Calculated properties

Compound  Space group  measured  Theory  Remark  Formation enthalpy [eV atom⁻¹]
tetragonal Co3MnRh2Ti6  I4mm, #107  -  MACE-MPA-0 (machine-learned potential)  -  -0.5
rhombohedral GeSc2Si3  R-3m, #166  -  OFR2  -  -0.2
monoclinic Cs2I5In2K  C2/m, #12  -  N12  -  -1.0
cubic osmium disilicide  Fm-3m, #225  OsSi2 (Cmce): formation enthalpy = -24.6 kcal/mol, or -0.356 eV/atom (298 K)  PBEsol  -  -0.2
orthorhombic CoGeIrSi  Pmn21, #31  -  BEEF-vdW  -  -0.4
tetragonal CuSb3Ta2  P-4m2, #115  -  PET-OMat-S (machine-learned potential)  -  0.0
tetragonal Cd2GeSe4  I-42m, #121  -  LDA  -  -0.4
orthorhombic LiNOTi  Pmmn, #59  -  MACE-MPA-0+D3(BJ) (machine-learned potential)  -  -2.2
tetragonal CGa2Mn2Y  P4/mmm, #123  -  PBEsol  -  -0.5
rhombohedral P2ScTi  R-3m, #166  -  r²SCAN  -  -1.5
LaCuSn3  I4mm  -  HSE06  doubtful: it includes the strain energy of another functional's geometry  -0.4
monoclinic As2CsH4Rb  Pm, #6  -  PBEsol+D3(BJ)  doubtful: it includes the strain energy of another functional's geometry  -0.2
monoclinic Hg3SSe2TeZn  Pm, #6  -  r²SCAN  -  -0.3
rhombohedral PtS6SnTi  R3, #146  -  SevenNet-0+D3(BJ) (machine-learned potential)  doubtful: it relaxed to a cell whose proportions differ from the given one's by over 8%  -0.8
tetragonal Ag8Mn  I4/mmm, #139  -  HSE06  not the ground state  0.0
Pb2HfGeN4  Cm  -  PBEsol  doubtful: two programs disagree under PBEsol  -0.3